DFT results

When P_S in CdZnBe₃S₅ (P1) is calculated with r2SCAN+rVV10, against HSE06's band edges, the depth of the defect's deepest level from the nearer band edge is 1.26 eV, the acceptor ionization energy ΔEA from the valence band edge is 1.26 eV, the classical barrier for nonradiative carrier capture is 4.02 eV and the E_peak of the acceptor emission is 2.70 eV. We ran r2SCAN+rVV10 on LaY₃ON₃ (R3m) and found that its heat of formation is -2.3 eV per atom.